First-principles data

Calculations on W3O8 (space group Pbam, No. 55) with r²SCAN yield a net spin moment of 0.0 μ_B/atom.
With r²SCAN, we obtain for MgNb4N4 (space group R-3m, No. 166) a net spin moment of 0.0 μ_B/atom.
Calculations on ErOI (space group P4/ncc, No. 130) with r2SCAN+rVV10 (remark: 4f moments left out) yield a net spin moment of 0.0 μ_B/atom.
Calculations on KAg3Sn4Ge3Si3As12 (space group P1, No. 1) with r2SCAN+rVV10 yield a net spin moment of 0.0 μ_B/atom.